Computed values

Calculations on BaYGe₄N₇ (P6₃mc, no. 186) (at 600 kelvin) with r2SCAN yield a κL of 3.4 W m-1 K-1, a phonon thermal conductivity of the isotopically pure crystal of 3.5 W m-1 K-1, a κph with boundary scattering for 100 nm grains of 2.6 W m-1 K-1, a lattice component of thermal diffusivity of 1.2 mm²/s, a CV/V of 2.78 MJ/(m³ K) and an anharmonic phonon line width in % of frequency (heat-capacity-weighted average) of 2.6.

Calculations on mobile electrons in ZnGa₂Se₂S₂ (C2, no. 5) with r2SCAN + SOC yield a peak τ-scaled power factor σS²/τ at 300 K of 2.6 ×10¹⁰ W/(m K² s), a peak τ-scaled power factor σS²/τ at 600 K of 10 ×10¹⁰ W/(m K² s) and a peak τ-scaled power factor σS²/τ at 900 K of 23 ×10¹⁰ W/(m K² s).

Calculations on Na₃AgS₂ (Ibam, no. 72) with r2SCAN (remark: without LO-TO splitting) yield a highest phonon wavenumber at q = 0 (without LO–TO splitting) of 313 cm^-1.

With r2SCAN + SOC, we obtain for holes in the valence band of MgHgS₂ (R3m, no. 160) (remark: The undoped crystal's own electrons and holes change the coefficient by 10 μV/K or more up to 10¹⁸ per cm³ at 900 K, and the second set's often at heavier doping and lower temperature too. Those values hang on the gap, and on giving electrons and holes the same relaxation time. r2SCAN usually makes a gap too narrow. HSE06 gives these bands a gap of 1.68 eV) a Seebeck coefficient (1e+18 cm⁻³ doping, 300 K) of 586 uV/K, a Seebeck coefficient (1e+19 cm⁻³ doping, 300 K) of 390 uV/K, a Seebeck coefficient (1e+20 cm⁻³ doping, 300 K) of 203 uV/K and a Seebeck coefficient (1e+21 cm⁻³ doping, 300 K) of 58 uV/K.

With r2SCAN, we obtain for LaBiCu₂O₂Se₂ (P4mm, no. 99) (remark: signs depend on the cell's orientation) an e15 component of the piezoelectric stress tensor of -2.13 C/m2, an e31 component of the piezoelectric stress tensor of -0.12 C/m2 and an e33 component of the piezoelectric stress tensor of -0.21 C/m2.

Calculations on K₄Zr₅O₁₂ (P3̄m1, no. 164) with r2SCAN yield a shortest Zr–O bond length of 1.97 angstrom and a shortest K–O bond length of 2.67 angstrom.

With r2SCAN, we obtain for Ag₂HfTeO₆ (R3, no. 146) (remark: has imaginary modes) a largest imaginary phonon frequency of -14 cm^-1, an ω_max of 676 cm^-1 and a highest zone-centre LO frequency of 668 cm^-1.

Calculations on orthorhombic CaZrO₃ (Pnma, no. 62) with r2SCAN yield a highest polar LO phonon frequency of 726 cm^-1.